Simulation summary

According to transition-state theory on r2SCAN+rVV10, the reaction CH2* → CH* + H* (decomposition of an adsorbed fragment; the group's H moves to a surface Si atom that is two bonds from its site) bridging the two atoms of one dimer (Si and Si) on clean Si(001)-(2×1) apart from the reaction site (surface supercell of 2.36 nm²) (remark: this method missed its lab check on barriers) has a log10 k (k in s⁻¹) at 400 °C of -1.9, a log10 k (k in s⁻¹) at 600 °C of 1.6, a log10 k (k in s⁻¹) at 800 °C of 3.8 and a log10 k (k in s⁻¹) at 1000 °C of 5.3.
According to r2SCAN meta-GGA, a pair made of substitutional Si on the Ge site and substitutional Y on the Ge site (Si_{Ge}–Y_{Ge}) in alpha-quartz GeO2 in P3_121 (charge state -1, C1 symmetry) (remark: the structure may be metastable in r2SCAN) has an average distance between the defect Si atom and 3 neighboring O atoms of 1.623 Å and a net μ_spin of 0 Bohr magnetons.
According to r2SCAN meta-GGA, Bi at a substitutional site (Bi_{Zr}) in hexagonal Zr in P6_3/mmc (remark: not checked against measurements) has a dissolution energy of Bi, referenced to bulk Bi of -0.73 eV.
At the PBEsol on rescaled r2SCAN geometries level, an isolated [010] wire in vacuum, 0.6 nm in diameter, of orthorhombic Cu-Al compound Cu3Al in Pmmn (12 atoms per axial period (Al3Cu9), b longer than a, at 300 K, conduction along the wire axis) (remark: not checked against measurements; partly reconstructed from the ideal cut) shows a conductance in the ballistic limit (Fermi energy shifted by -0.2 eV) of 3.24 G₀, a conductance in the ballistic limit (Fermi energy shifted by -0.1 eV) of 4.42 G₀, a conductance in the ballistic limit (Fermi energy shifted by +0.1 eV) of 4.06 G₀ and a conductance in the ballistic limit (Fermi energy shifted by +0.2 eV) of 4.96 G₀.
According to optB86b-vdW on r2SCAN geometries, substitutional vanadium on the Zr site in hexagonal ZrB2 (zirconium boride) in P6/mmm (remark: not checked against measurements; may not be converged with the cell's size) has a dissolution energy of V with elemental bulk V and Zr as reference states of 1.89 eV.
According to HSE06 hybrid DFT, a pair made of substitutional N on the O site and substitutional Zn on the Al site (N_{O}–Zn_{Al}) in alpha-Al2O3 in R-3c (most stable configuration of each charge state) (remark: the supercell may bias an open shell's anisotropy; not checked against measurements) has a rate of change of formation energy with (001) in-plane biaxial tensile strain at charge 0 of -193 meV/%, a minimum ∂E_form/∂ε over orientations, uniaxial tension along [100] with lateral relaxation, charge state 0 of -94 meV/% and a strain derivative of the defect formation energy for uniaxial stress along [100] (tensile strain positive), charge state 0, maximum over defect orientations of -53 meV/%.
According to r2SCAN on HSE06 geometries, Ag on C's site in C in Fd-3m (charge -2, spin 1/2, about Cs symmetry, nucleus: C with 4 C at 1.52 to 1.55 Å, 2.32 Å from the atom with the most spin, mean of 2 alike) (remark: in a test radical the isotropic part was over 25% off the all-electron value) has a carbon-13 contact hyperfine coupling of 36.6 MHz and a b(¹³C) (where A∥ = a + 2b) of 3.37 MHz.
At the HSE06 ΔSCF on r2SCAN geometries level, a pair made of substitutional Be on the Al site and substitutional O on the N site (Be_{Al}–O_{N}) in wurtzite AlN in P6_3mc (charge 0, atom: Be with 3 N at 1.72 Å, part of the defect) (remark: such values missed their lab check, which had only other elements) shows a Be 1s core-level binding energy shift relative to substitutional Be on the Al site in charge state -1 of 0.91 eV.